Computed values

BeMgSe₂ (space group Pna2₁) was studied in r2SCAN+rVV10, where its volume equals 21 Å³/atom.

Sn₂BaO₅ (space group Cmce) was studied in HSE06, where its volume equals 15 Å³/atom.

Within r²SCAN, BeAl2TiO6 (space group Pnma) is found to have a volume of 9 Å³/atom.

MgNi4Cd2Sn (space group P4/mmm) was studied in PBEsol, where its volume equals 14 Å³/atom.

HgAsP (space group P41212) was studied in r2SCAN+rVV10, where its volume equals 25 Å³/atom.

Within r²SCAN, Na₃HTe (space group Pnma) is found to have a volume of 23 Å³/atom.

Os₉Sc₂₇C₃₄ (space group Cm) was studied in r2SCAN+rVV10, where its volume equals 12 Å³/atom.

SiPF₇ (space group P2₁3) was studied in r2SCAN+rVV10, where its volume equals 14 Å³/atom.